{"compound": "rhombohedral ordered In0.4Ga0.4Al0.2As", "space_group": "R3m", "system": "R3m-ordered, unlike-pair fraction 29%", "method": "MACE-MPA-0 (machine-learned potential)", "energy relative to the R3m order with 43% unlike pairs [meV/atom]": 1.505}
{"compound": "tetragonal SnBaO2", "space_group": "P4mm", "method": "r2SCAN+rVV10", "remark": "without LO-TO splitting", "top optical phonon [cm⁻¹]": 357}
{"compound": "CdI2-type hafnium diselenide", "method": "LDA", "shear modulus (Hill average) [GPa]": 28.90, "Young's modulus (Hill average) [GPa]": 69.67, "elastic constant C11 [GPa]": 127.6, "elastic constant C12 [GPa]": 24.18, "elastic constant C13 [GPa]": 9.39}
{"compound": "cubic gold", "space_group": "Fm-3m", "method": "PBEsol", "density [g/cm³]": 19.18, "mean distance to the nearest neighbour [Å]": 2.889, "lattice constant a [Å]": 4.086, "mean distance from the Au site to its 12 nearest neighbours [Å]": 2.889, "experimental value": "density = 19.29 g/cm³ (fcc, 293 K), a = 4.07 Å (face-centered cubic, 293 K, printed as angstrom, possibly old kX scale)"}
{"compound": "trigonal ordered SnS0.5Se1.5", "space_group": "P-3m1", "method": "LDA", "remark": "doubtful", "density of states within about 0.4 eV of the Fermi level [states/eV per atom]": 0.413}
{"compound": "tetragonal perovskite BTO", "system": "-1% [001] uniaxial strain", "method": "MACE-MPA-0 (machine-learned potential)", "lowest optical phonon at the zone centre (negative if imaginary) [cm⁻¹]": -165.8}
{"compound": "rhombohedral AlBiSc2O6", "space_group": "R3", "method": "GW (G0W0 from PBE)", "calculated band gap [eV]": 4.1}
{"compound": "InSc2BN4", "space_group": "I-4m2", "method": "LDA", "mean electron mass [electron masses]": 0.59}
{"compound": "monoclinic Ta3Zr4N7", "space_group": "C2/m", "method": "PET-MAD-S 1.6 (machine-learned potential)", "lowest optical phonon at the zone centre (negative if imaginary) [cm⁻¹]": -70.95}
{"compound": "hexagonal MoW4NbC6", "space_group": "P-6m2", "method": "PET-MAD-S 1.6 (machine-learned potential)", "energy of formation [eV per atom]": -0.3}
{"compound": "tetragonal AlTc2", "space_group": "I4/mmm", "system": "-0.75% [001] uniaxial strain", "method": "optB88-vdW", "density of states within about 0.2 eV of the Fermi level [states/eV per atom]": 0.575, "mean Fermi velocity [10⁵ m/s]": 4.274, "energy relative to the unstrained cell [meV/atom]": 0.401, "uniaxial stress, positive in tension [GPa]": -1.136}
{"compound": "cubic Cd3Na2Te4", "space_group": "P-43m", "system": "at a pressure of 1 GPa", "method": "HSE06@PBE", "calculated band gap [eV]": 1.8}
{"compound": "PbFI", "system": "sheet, +1.5% biaxial strain in its plane", "method": "vdW-DF-cx", "energy relative to the unstrained cell [meV/atom]": 2.400, "mean in-plane stress, positive in tension [N/m]": 0.828}
{"compound": "monoclinic Zn2CdO3", "space_group": "Cm", "system": "+1.5% [100] uniaxial strain", "method": "PBEsol", "volume [Å³ per atom]": 13}
{"compound": "trigonal AlGa2As2Sb", "space_group": "P3m1", "method": "PBEsol", "lowest optical phonon at the zone centre (negative if imaginary) [cm⁻¹]": 42.92}
{"compound": "TiMoTe4", "space_group": "P-3m1", "system": "-3% biaxial strain in the (0001) plane, other dimensions held", "method": "rev-vdW-DF2", "density of states within about 0.4 eV of the Fermi level [states/eV per atom]": 0.506, "mean in-plane stress, positive in tension [GPa]": -3.834}